DFT results

| Formula | Space group | System | Functional | Remark | Result |
|---|---|---|---|---|---|
| TaIr2Cu | P4/mmm | Mo substitutional on Ta, sublattice concentration 1/8 | DFT-PBEsol | - | near-Fermi-level density of states (DOS, window half-width ≈ 0.4 eV) 0.442 states/eV per atom |
| CrTi2MoN4 | P3m1 | (11-20) surface, 7.0 Å film | DFT-r2SCAN | doubtful: it includes the strain energy of another functional's geometry | γ_surf 2.3 J/m^2 |
| Zr3Zn4Se | I4/mcm | S substituting for Se, 1 in 4 | DFT-r2SCAN | - | near-Fermi-level density of states (DOS, window half-width ≈ 0.4 eV) 0.471 states/eV per atom |
| GdP5 | P21/m | - | DFT-HSE06 | - | calculated band gap Eg 0.4 eV |
| La5Co2Ge | Fmmm | neutral vacancy on the Ge sublattice, vs. pure elements, 32 atoms/cell | DFT-PBEsol | - | formation enthalpy 2.5 eV |
| Mn8CN | Fm-3m | - | BEEF-vdW | - | calculated band gap Eg 0.0 eV |
| AgGaTe2 | R3m | S substitutional on Te (next to 1 Ag and 3 Ga), sublattice concentration 1/14 | DFT-r2SCAN | - | substitution energy 0.1 eV |
| Ag3AsS4 | Pmn21 | - | evGW0@r²SCAN | doubtful | calculated largest Eg near the Fermi energy 1.355 eV |
| HfZrTa2Se8 | C2/m | freestanding sheet, thickness of 2 layers | rVV10 | - | cleavage energy Ecl 0.5 J/m^2 |
| MoPd4 | R-3m | - | MACE-MPA-0 (machine-learned potential) | - | formation energy 0.0 eV per atom |
| Cd6S2Se3Te | Pm | neutral Cd self-interstitial, vs. pure elements, 24 atoms/cell | DFT-PBEsol | - | formation enthalpy 2.3 eV |
| NiAs-type NbS (11-20) | P63/mmc | slab thickness = 4.9 Å | MACE-MPA-0 (machine-learned potential) | - | γ_surf 1.0 J/m^2 |
| Sr5Zn2 (001) | C2/c | slab thickness = 8.1 Å | PET-OMat-S (machine-learned potential) | - | γ_surf 0.4 J/m^2 |
| VW5Mo6 | Immm | Pb substitutional on Mo (next to 2 V and 6 W), sublattice concentration 1/12 | r²SCAN+SOC | - | near-Fermi-level density of states (DOS, window half-width ≈ 0.4 eV) 0.513 states/eV per atom |
| Ca4LaY3Te8 | R-3m | - | DFT-r2SCAN | - | near-Fermi-level density of states (DOS, window half-width ≈ 0.4 eV) 0.437 states/eV per atom |
| LiTl2TiCl6 | R-3 | (10-10) surface, 4.0 Å film | DFT-r2SCAN | - | magnetic moment per atom 0.1 μB per atom |
| Mg2CdN2 | I4/mmm | - | DFT-r2SCAN | - | lattice constant a 3.135 Å; c 13.12 Å; crystallographic density Dx 4.872 g cm⁻³; ⟨dNN⟩ 2.102 Å |
| L12 TiIr3 | - | W substitutional on Ir, W doping level: 8.33% | DFT (LDA) | - | near-Fermi-level density of states (DOS, window half-width ≈ 0.4 eV) 0.691 states/eV per atom |
| Mg3WN3 | Cmcm | (001) surface, 6.6 Å film | vdW-DF-cx | - | calculated band gap Eg 0.0 eV |
| 2H-TaSe2 | P63/mmc | Ca substituting for Ta, 1 in 8 | PET-OMat-S (machine-learned potential) | doubtful: it includes the strain energy of another functional's geometry | substitution energy 0.7 eV |
| Ga3AlP3As | Pm | - | PET-OMAD-S (machine-learned potential) | - | volume 21 A^3/atom |
| Y6Al2C (111) | Fm-3m | slab thickness = 5.5 Å | DFT-HSE06 | - | E_vac − EF 3.7 eV |
| La3Bi2Se | P-3m1 | - | DFT-PBEsol | - | formation energy -1.4 eV per atom |
| ZrSiO4 | I41/amd | Bi substitutional on Si, sublattice concentration 1/8 | N12 | - | substitution energy 9.2 eV |
| BaMgZnGa2 | I-4m2 | (100) surface, 9.1 Å film | DFT (LDA) | - | near-Fermi-level density of states (DOS, window half-width ≈ 0.2 eV) 0.571 states/eV per atom |
| LiCaAs | P4/nmm | neutral As-on-Li antisite, 24-atom cell | DFT-HSE06 | - | calculated largest Eg near the Fermi energy 1.102 eV; calculated electronic gap between occupied and empty levels 1.102 eV |
| Al4PAs3 | P3m1 | S substitutional on As (site 2 of 3), sublattice concentration 1/12 | DFT-r2SCAN | - | lattice constant a 3.972 Å; c 12.97 Å; average distance from the impurity site to the 4 nearest atoms 2.453 Å; relative change in volume per atom -0.639 % |
| CaSb2O4 | C2/m | freestanding sheet, thickness of 2 layers | HSE06+D3(BJ) | - | calculated Eg (direct) 4.085 eV; harmonic mean of the directional hole effective masses 1.190 m0 |
| YPt2B | P3212 | Al substitutional on Pt, sublattice concentration 1/18 | MACE-MPA-0 (machine-learned potential) | - | substitution energy 1.4 eV |
| Zr2Rh3Si | R-3m | As substitutional on Si, sublattice concentration 1/4 | r²SCAN+SOC | - | near-Fermi-level density of states (DOS, window half-width ≈ 0.4 eV) 0.654 states/eV per atom |
| Pd3Se2 (0001) | R32 | slab thickness = 13.0 Å | DFT (LDA) | doubtful: it includes the strain energy of another functional's geometry | γ_surf 1.3 J/m^2 |
| CrB-type SrGe (001) | - | slab thickness = 6.2 Å | r²SCAN+SOC | - | γ_surf 0.7 J/m^2 |